## InScYN3 (P3m1), -1% uniaxial strain along [0001]
PBEsol results
static dielectric constant: 44.0

## CoIrSi2 (P21), +2.4% uniaxial strain along [001]
MACE-MPA-0 (machine-learned potential) results
volume: 12.2 Å³ per atom

## CoNi2Al3 (P4/mmm), +2% biaxial strain in the (001) plane
WC results
density of states within about 0.4 eV of the Fermi level: 0.485 states/eV per atom
spin polarisation near the Fermi level: 5.32 %
largest spin moment on one atom: 0.416 μB

## Bi4MnCrEu2 (Imm2)
PBEsol results
remark: doubtful
density of states within about 0.2 eV of the Fermi level: 0.982 states/eV per atom
spin polarisation near the Fermi level: 0.58 %

## AlInMgO4 (R3m)
r2SCAN results
volume: 11.1 Å³ per atom

## ordered AlP0.25Sb0.75 (Pmm2), +2% biaxial strain in the (001) plane, other dimensions held
PBE results
energy relative to the unstrained cell: 8.373 meV/atom
mean in-plane stress, positive in tension: 2.321 GPa

## GaLiCs2H4F2 (C2/m), -1% uniaxial strain along [001]
PBEsol results
mean electron effective mass: 0.59 electron masses

## AlLiF4 (R-3m)
PET-MAD-S 1.6+D3(BJ) (machine-learned potential) results
volume: 9.4 Å³ per atom